First-principles data

LAK on r²SCAN geometries predicts that a Ga atom (neighbours O at 1.84, 1.86 and 1.89 Å; H at 1.53 Å; nearest metal Zn at 2.85 Å; 1.53 Å from the defect) at an O vacancy holding one H (charge -1; as H on metal; the missing O was bonded to 2 In and 1 Ga; nearest metals In at 1.6 Å, In at 2.0 Å, In at 2.9 Å, In at 3.5 Å and Ga at 3.5 Å) in InGaZnO$_4$ (amorphous, low density, 5.24 g/cm³) (remark: such values missed their lab check; a learned potential made the glass; metals trap two of the electrons, and in HSE06 such forms are almost never as stable as charge +1) has a quadrupole coupling C_Q of ⁷¹Ga of -26.9 MHz and a field-gradient asymmetry η of 0.09.